With HSE06@PBE, we obtain for SrAs2O6 [P-31m, trigonal] (same cell size and shape as CaAs2O6) a calculated band gap of 5.32 eV.
Calculations on marshite (CuI) with LDA yield a calculated band gap of 1.07 eV. In experiments on it, the band gap is 3.12 eV (γ, cubic, direct, at low temperature).
With PBE, we obtain for NaCl-type KBr a calculated band gap of 4.43 eV. In the lab, KBr (Fm-3m) shows a band gap of 7.5 eV (rock-salt, approximate).
Calculations on Zr3Al3C5 [P63/mmc, hexagonal] with revPBE yield a calculated band gap of 0.00 eV. When Zr3Al3C5 (P63/mmc) is measured, the band gap is 0 eV (metallic, no gap).
Calculations on Hg3NF3 [Pm-3m, cubic] with LDA yield a calculated band gap of 0.00 eV.
Calculations on CuInO2 [R3m, rhombohedral] (same cell size and shape as CuGaO2) with HSEsol yield a calculated band gap of 0.00 eV.
With r2SCAN+rVV10, we obtain for Mg2In3As3 [P4mm, tetragonal] a calculated band gap of 0.00 eV.
Calculations on SrTiO3 [R3m] with LDA (VWN) yield a calculated band gap of 1.91 eV. In the lab, SrTiO3 (perovskite) shows a band gap of 3.2 eV (approximate value).
With GW (G0W0@LDA), we obtain for H [I4/mmm, tetragonal] (uniaxial [001] strain of -1.2%) a calculated band gap of 14.26 eV. As measured, unstrained H2 (solid, P63/mmc) has a band gap of 15.0 eV (solid molecular hydrogen).
Calculations on cubic SrHfO3 [Pm-3m, cubic] with GW (G0W0@PBE) yield a calculated band gap of 5.52 eV. When it is measured, the band gap is 6.1 eV (cubic perovskite).
With HSE06, we obtain for CrI2 [P21, monoclinic] (+4.5% (010) biaxial strain) a calculated band gap of 2.40 eV.
Calculations on Ge11Si [Cm, monoclinic] (+1% (010) biaxial strain) with optB86b-vdW yield a calculated band gap of 0.00 eV.
Calculations on cubic LaAlO3 [Pm-3m] with PBE0@PBE yield a calculated band gap of 5.80 eV. When LaAlO3 (perovskite) is measured, the band gap is 5.6 eV (d-state bandgap).
With PBE+D3, we obtain for In3AlP3As [Aem2, orthorhombic] a calculated band gap of 0.93 eV.
With PBEsol, we obtain for GaAl5P2Sb4 [Cm, monoclinic] (uniaxial [010] strain of +1.5%) a calculated band gap of 0.43 eV.
With r2SCAN, we obtain for K2PbClF6 [Fm-3m, cubic] (at 1 GPa) a calculated band gap of 0.00 eV.
With HSEsol, we obtain for YSc2N3 [P-3m1] a calculated band gap of 0.86 eV.
With TPSS, we obtain for InAu7O4 [C2/m, monoclinic] (+2% (100) biaxial strain) a calculated band gap of 0.49 eV.
With PBEsol, we obtain for MgPtTiO4 [Imma, orthorhombic] (uniaxial [001] strain of -2%) (remark: doubtful: the gap is so narrow that the bands may be crossed or inverted) a calculated band gap of 0.03 eV.
With PBEsol+D3, we obtain for MgZnO2 [I41/amd, tetragonal] (uniaxial [100] strain of -0.5%) a calculated band gap of 2.09 eV. In experiments on Mg0.5Zn0.5O (alloy), the band gap is 4.5 eV (film).
Calculations on TlTaO4 [Cmc21, orthorhombic] with LDA yield a calculated band gap of 0.76 eV.
Calculations on ZrTaNb4N6 [C2/m, monoclinic] (-1% (100) biaxial strain) with vdW-DF2 yield a calculated band gap of 0.00 eV.
With PBEsol0, we obtain for SnGeSb4Te8 [Cm, monoclinic] (uniaxial [001] strain of +2%) (remark: doubtful: the step to a band edge, which was taken from another method's bands, may not hold here) a calculated band gap of 1.25 eV.
Calculations on HfZrO4 [P4/mmm, tetragonal] (at 2 GPa) with HSE06@PBE yield a calculated band gap of 5.24 eV.